DFT results

[SCAN] Ge3Si2C (space group P3m1, No. 156): density of states N(E) averaged over approximately EF ± 0.2 eV = 0.068 states/eV per atom
[HISS] Zr3Sb (space group Pm-3m, No. 221), in the Ti3Sb lattice: density of states N(E) averaged over approximately EF ± 0.2 eV = 1.112 states/eV per atom, ⟨vF⟩ = 3.495 10⁵ m/s
[DFT (PBEsol)] NbTaV (space group I4mm, No. 107): density of states N(E) averaged over approximately EF ± 0.2 eV = 1.495 states/eV per atom, ⟨vF⟩ = 4.024 10⁵ m/s, Hill-averaged shear modulus GH = 40.43 GPa, Hill Young's modulus EH = 113.4 GPa, elastic constant C11 = 282.7 GPa, elastic constant C12 = 140.8 GPa
[r²SCAN-L] AuNi2 (space group Fd-3m, No. 227): density of states N(E) averaged over approximately EF ± 0.2 eV = 0.994 states/eV per atom
[DFT (PBEsol)] AlPt2Sr (space group R-3m, No. 166): density of states N(E) averaged over approximately EF ± 0.2 eV = 0.374 states/eV per atom, ⟨vF⟩ = 6.241 10⁵ m/s, Hill-averaged shear modulus GH = 32.85 GPa, Hill Young's modulus EH = 85.63 GPa, elastic constant C11 = 142.2 GPa, elastic constant C12 = 56.37 GPa
[HSE06 hybrid DFT] Sc2Zr2Ag (space group I4/mmm): density of states N(E) averaged over approximately EF ± 0.2 eV = 1.119 states/eV per atom
[WC] AgBaO2 (space group P4/mmm, No. 123): density of states N(E) averaged over approximately EF ± 0.2 eV = 0.198 states/eV per atom, ⟨vF⟩ = 6.859 10⁵ m/s
[r2SCAN meta-GGA] InPdHf2 (space group P4/mmm, No. 123), in the Hf2CuIn lattice: density of states N(E) averaged over approximately EF ± 0.2 eV = 0.752 states/eV per atom, ⟨vF⟩ = 4.014 10⁵ m/s, direction-averaged ωp = 4.705 eV, ab-plane unscreened plasma frequency = 4.612 eV, unscreened plasma frequency along c = 4.885 eV, orientation-averaged ρλ product = 11.42 10⁻¹⁶ Ω m²
[MS1] IrPtAl2 (space group Fm-3m): density of states N(E) averaged over approximately EF ± 0.2 eV = 0.591 states/eV per atom, ⟨vF⟩ = 5.143 10⁵ m/s
[r2SCAN meta-GGA] Zr3ZnN4 (space group I4/mmm, No. 139): density of states N(E) averaged over approximately EF ± 0.2 eV = 0.230 states/eV per atom
[HSE06 hybrid DFT] AlRu2Sc2 (space group Immm, No. 71): density of states N(E) averaged over approximately EF ± 0.2 eV = 0.439 states/eV per atom, Hill-averaged shear modulus GH = 34.16 GPa, Hill Young's modulus EH = 94.43 GPa, isotropic Poisson ratio (VRH) = 0.382, aggregate compressional wave velocity VP = 5.435 km s⁻¹, S-wave velocity of the polycrystalline material = 2.374 km s⁻¹
[DFT (PBEsol)] Al4CuAg3 (space group P4/mmm, No. 123), in the Ru3CuAl4 lattice: density of states N(E) averaged over approximately EF ± 0.2 eV = 0.302 states/eV per atom
[r2SCAN meta-GGA] Ti3Mo5 (space group Fmmm): density of states N(E) averaged over approximately EF ± 0.2 eV = 1.068 states/eV per atom
[DFT-LDA] BaPd2Al3 (space group P6/mmm), on the lattice of BaCu2Al3: density of states N(E) averaged over approximately EF ± 0.2 eV = 0.685 states/eV per atom
[DFT-LDA] V2PtS4Se2 (space group C2/m, No. 12), in the PtNb2S4Se2 lattice: density of states N(E) averaged over approximately EF ± 0.2 eV = 0.231 states/eV per atom
[rVV10+U] Ga4HgZnAg2La2 (space group C222, No. 21): density of states N(E) averaged over approximately EF ± 0.2 eV = 0.407 states/eV per atom
[LAK] ZnCu3Ag2 (space group P4/mmm, No. 123): density of states N(E) averaged over approximately EF ± 0.2 eV = 0.279 states/eV per atom
[r2SCAN meta-GGA] Ni3W4 (space group P6/mmm, No. 191), in the Ta4Ni3 lattice: density of states N(E) averaged over approximately EF ± 0.2 eV = 1.244 states/eV per atom
[TM] NiCoScB2 (space group I-4m2, No. 119): density of states N(E) averaged over approximately EF ± 0.2 eV = 0.387 states/eV per atom
[SG4] GaRhHf4 (space group P4/mmm, No. 123): density of states N(E) averaged over approximately EF ± 0.2 eV = 0.578 states/eV per atom
[r²SCAN+SOC] VHf2S2Se4 (space group C2): density of states N(E) averaged over approximately EF ± 0.2 eV = 0.316 states/eV per atom, max. atomic spin moment ms = 1.428 μ_B, maximum absolute m_orb over all atomic sites = 0.018 μ_B
[HSE06 hybrid DFT] ZnCoRe2 (space group P4mm, No. 99), in the Mn2CoZn lattice: density of states N(E) averaged over approximately EF ± 0.2 eV = 0.579 states/eV per atom, ⟨vF⟩ = 2.863 10⁵ m/s
[rMS-RPBEl] Pt2YCa (space group Fm-3m, No. 225): density of states N(E) averaged over approximately EF ± 0.2 eV = 0.425 states/eV per atom, ⟨vF⟩ = 8.362 10⁵ m/s
[DFT (PBEsol)] La3Ca (space group P-6m2, No. 187): density of states N(E) averaged over approximately EF ± 0.2 eV = 1.649 states/eV per atom, Hill-averaged shear modulus GH = 12.81 GPa, Hill Young's modulus EH = 32.89 GPa, elastic constant C11 = 45.76 GPa, elastic constant C12 = 18.16 GPa, elastic constant C13 = 11.36 GPa
[DFT (PBEsol)] Al2RhNi (space group P3m1, No. 156): density of states N(E) averaged over approximately EF ± 0.2 eV = 0.617 states/eV per atom, ⟨vF⟩ = 3.912 10⁵ m/s, Hill-averaged shear modulus GH = 63.73 GPa, Hill Young's modulus EH = 167.6 GPa, elastic constant C11 = 234.5 GPa, elastic constant C12 = 102.5 GPa
[MS2] alpha-ThSi2-type lanthanum digermanide (space group I41/amd, No. 141), +1.5% strain along [001], no Poisson relaxation (remark: doubtful): density of states N(E) averaged over approximately EF ± 0.2 eV = 0.356 states/eV per atom
[HSE06 hybrid DFT] CuPd2Mg3 (space group P4/mmm, No. 123): density of states N(E) averaged over approximately EF ± 0.2 eV = 0.304 states/eV per atom
[vdW-DF3-opt1] PbGa2Mg4Ba (space group P4/mmm, No. 123): density of states N(E) averaged over approximately EF ± 0.2 eV = 0.357 states/eV per atom
[MS-PBEl] In3Zr (space group I4/mmm, No. 139), (001)-plane biaxial strain: +2.4%, cell clamped out of plane: density of states N(E) averaged over approximately EF ± 0.2 eV = 0.399 states/eV per atom, ⟨vF⟩ = 5.954 10⁵ m/s, E_strain = 16.16 meV per atom, average in-plane stress (tensile positive) = 4.601 GPa
[DFT-LDA] ZnPd2MgSr (space group I-4m2, No. 119): density of states N(E) averaged over approximately EF ± 0.2 eV = 0.362 states/eV per atom
[r2SCAN meta-GGA] Zr4In2BO (space group P-3m1): density of states N(E) averaged over approximately EF ± 0.2 eV = 0.513 states/eV per atom
[rVV10] Hf3SSeTe4 (space group P3m1): density of states N(E) averaged over approximately EF ± 0.2 eV = 0.214 states/eV per atom, Hill-averaged shear modulus GH = 19.82 GPa, Hill Young's modulus EH = 49.12 GPa, elastic constant C11 = 86.66 GPa, elastic constant C12 = 18.82 GPa, elastic constant C13 = 12.47 GPa